Calculated properties

Task: estimate the ωB97M-V/SMD//B3LYP-D4 result for the intermediate in the aqueous cleavage of the Si-C bond of SiF3-CH3 (a cluster model of a low-k organosilicate) by acid hydrolysis with H3O⁺ (4 further explicit waters, etchant at 1 mol/L, associative path; at this point: adduct).
Answer: Wiberg bond index (WBI) for the Si-C bond to the departing group 0.78, IAO charge on the central Si atom 1.92 e, partial charge on the leaving carbon from intrinsic atomic orbital analysis -0.94 e and Wiberg bond order of the new Si–O bond 0.65

Q: What does r²SCAN give for an O atom (bonded to 3 In and 1 Zn; 2.57 Å from the defect) at an O vacancy holding one H (charge +1; as H on metal; the missing O was bonded to 3 In and 1 Zn; nearest metals Zn at 1.6 Å, In at 2.1 Å, In at 2.6 Å, Zn at 3.0 Å and In at 3.0 Å) in amorphous In-Ga-Zn-O (In:Ga:Zn = 5:1:3) (remark: such values missed their lab check; a learned potential made the glass)?
A: The ¹⁷O QCC (C_Q) is 2.38 MHz and the asymmetry parameter of the nuclear quadrupole interaction is 0.12.

Q: What does PBEsol ΔSCF on r2SCAN+rVV10 geometries give for a surface Ni atom (bonded to 6 Al and 4 Ni, and to C of the adsorbate; level with the adsorbate-free surface's top heavy atom; one of 2 alike) beside intact adsorbed Mo(CO)6 on bare NiAl(110) (coverage 1.08 per nm²) (remark: its lab check passed, but had no case like this; at best metastable, as a reacted form is lower)?
A: The Ni 2p3/2 binding energy (referenced to the Fermi level, calibrated to one measured line) is 853.53 eV and the Ni 2p3/2 chemical shift referenced to the substrate's own Ni 2p3/2 line is 0.66 eV.

Task: estimate the r2SCAN+rVV10 result for the reaction aniline → NHPh* + H* (by N-H scission) on native cobalt oxide, modelled as wurtzite CoO(0001) with 5.7 bridging OH/nm² (1.40 nm² cell) (remark: this method missed its lab check on barriers; a lower path may exist).
Answer: transition-state energy relative to the separated reactants -0.53 eV

Q: What does r2SCAN on r2SCAN+rVV10 geometries give for an O atom (in C8H10O2Ru; bonded to C, and to Ti of the surface; O-C 1.19 Å, O-surface Ti 2.24 Å) of the adsorbed product of the step Ru(dmbd)(CO)3 → Ru(dmbd)(CO)2* + CO* (dmbd = 2,3-dimethylbutadiene) on clean TiN(100) slab (coverage 0.86 per nm²) (remark: the product may have lower forms)?
A: The ground-state Bader charge of O is -1.26 e, the final-state Bader charge of O, including the core-hole charge is -0.78 e and the adsorbate's uptake of Bader electrons in response to core ionisation (overstates the charge transfer) is 0.60.

Task: estimate the GGA-PBEsol result for polar orthorhombic (Pca21) HfO2 with Ce on 6.25% of the cation sites (clamped to the polar phase's (001) plane at -1% biaxial strain, in its own lowest orientation, one quasi-random Hf30Ce2O64 cell) (remark: not checked against measurements).
Answer: shortest pseudocubic lattice parameter 4.995 Å, intermediate pseudocubic lattice parameter 5.106 Å and largest of the three pseudocubic cell lengths 5.195 Å

Q: What does harmonic transition-state theory on r2SCAN+rVV10//rev-vdW-DF2 give for the elementary step MoOCl4* → MoCl4* + O* on Si-terminated MoSi2(10-11) (hexagonal phase) (remark: the same calculation in rev-vdW-DF2 missed its lab check on barriers; the surface itself rearranges; it probably has a faster way to split; only an estimate, as no saddle converged; further bonds break past the saddle)?
A: The 300 °C reverse rate constant per site at unit coverages, log10(k/s⁻¹) is 6.6.

Task: estimate the HSE06 result for interstitial In in HfO2 (Pca21) (in the lowest form on its migration path) (remark: depends on the cell's size; not checked against measurements).
Answer: ΔV_rel (q = +3, EF = EV) 27.5 Å^3 and relaxation volume ΔV_rel of the +3 charge state, Fermi energy at the conduction band edge 31.7 Å^3

Q: What does LAK on r2SCAN geometries give for an O atom (bonded to 2 In and 1 Ga; 3.45 Å from the defect) at an O vacancy holding one H (charge +1; as H on metal; the missing O was bonded to 1 In and 2 Ga; nearest metals Ga at 1.8 Å, In at 1.9 Å, Ga at 2.2 Å, Ga at 3.6 Å and Ga at 3.7 Å) in amorphous In-Ga-Zn-O (In:Ga:Zn = 1:2:1) (remark: such values missed their lab check; a learned potential made the glass; includes a lasting rearrangement of the glass)?
A: The ¹⁷O QCC (C_Q) is 4.65 MHz.

Q: What does transition-state theory on rev-vdW-DF2//r2SCAN+rVV10 give for methylsilane adsorbed on dehydrated amorphous SiO2 with 1.4 free OH groups per nm² and strained, exposed Si atoms (1.45 nm² cell, gas at 10 Pa) (remark: not checked against measurements; one patch of a glass that a learned potential made; the slab has a lower form)?
A: The log10(equilibrium coverage) of the molecularly adsorbed species at 250 °C, as a fraction of sites and with reactions neglected is -8.0.

Task: estimate the ωB97M-V//ωB97X-D3(BJ) result for gaseous CoMe(CO)2 (name: dicarbonyl(methyl)cobalt) (remark: spin-contaminated).
Answer: weight of C-centered 2p orbitals in the vertical-ionization hole orbital 54 %, weight of Co-centered 3d orbitals in the vertical-ionization hole orbital 19 %, weight of Co-centered 4s orbitals in the vertical-ionization hole orbital 10 %, weight of C-centered 2s orbitals in the vertical-ionization hole orbital 8 %, weight of O-centered 2p orbitals in the vertical-ionization hole orbital 4 % and contribution from outside the free atoms' occupied shells to the orbital emptied by vertical ionisation 4 %

Q: What does DD-r2SCAN give for magnesium on the aluminum site in theta-Al2O3 (in its lowest form at each charge) (remark: not checked against measurements)?
A: The ΔV_rel (q = +1, EF = EV) is 7.6 Å^3 and the relaxation volume ΔV_rel of the +1 charge state, Fermi energy at the conduction band edge is 14.8 Å^3.